DFT results

According to PBEsol, BaSrO2 (space group P4/mmm) has a max. Γ phonon freq. (computed cell) of 370.1 cm-1. At the PBEsol level, Ba2PoTe (space group P4/mmm) shows a max. Γ phonon freq. (computed cell) of 97.22 cm-1 and an energy relative to the composition-weighted average of BaPo and BaTe in their Fm-3m forms of 4.097 meV per atom. At the MACE-MPA-0 (machine-learned potential) level, Ti2NbCo6Ga3 (space group Immm) shows a max. Γ phonon freq. (computed cell) of 261.9 cm-1 and an energy relative to the composition-weighted average of TiCo2Ga and NbCo2Ga in their Fm-3m forms of -1.183 meV per atom. According to LDA, CsKCa2Sb2 (space group P4mm) has a max. Γ phonon freq. (computed cell) of 229.7 cm-1. At the r²SCAN level, Cs2ThCl4I2 (space group C2/m) shows a max. Γ phonon freq. (computed cell) of 283.0 cm-1. According to r²SCAN, half-Heusler TiPdGe has a max. Γ phonon freq. (computed cell) of 267.6 cm-1. At the r²SCAN level, Ba4NaCuO6 (space group C2/m) shows a max. Γ phonon freq. (computed cell) of 588.2 cm-1. According to r²SCAN, Mg2SnSiO6 (space group C2/m) has a max. Γ phonon freq. (computed cell) of 757.2 cm-1. At the rVV10 level, TiZrS3Se (space group Pm) shows a max. Γ phonon freq. (computed cell) of 325.3 cm-1. At the HSE06 level, Co2SbAsS2 (space group P21) shows a max. Γ phonon freq. (computed cell) of 406.6 cm-1 and an energy relative to the composition-weighted average of CoAsS and CoSbS in their Pca21 forms of 23.53 meV per atom. At the r²SCAN level, Li3Ti3Ir3Sn2Si (space group Imm2) shows a max. Γ phonon freq. (computed cell) of 468.2 cm-1 and an energy relative to the composition-weighted average of LiTiIrSn and LiTiIrSi in their F-43m forms of 7.101 meV per atom. At the r²SCAN level, Rb2PdCl3Br (space group Amm2) shows a max. Γ phonon freq. (computed cell) of 315.4 cm-1. At the r²SCAN level, Mg4SnSiO8 (space group F-43m) shows a max. Γ phonon freq. (computed cell) of 809.0 cm-1 and an energy relative to the composition-weighted average of Mg2SiO4 and Mg2SnO4 in their Fd-3m forms of 33.87 meV per atom. At the PBEsol level, AlInSbBi (space group Pmm2) shows a max. Γ phonon freq. (computed cell) of 293.2 cm-1 and an energy relative to the composition-weighted average of In2SbBi and Al2SbBi in their P-4m2 forms of 7.941 meV per atom. At the PBEsol level, MgCd2Se3 (space group Cmc21) shows a max. Γ phonon freq. (computed cell) of 275.5 cm-1. According to HSE06, KNa2Au3Sb2 (space group R-3m) has a max. Γ phonon freq. (computed cell) of 194.1 cm-1.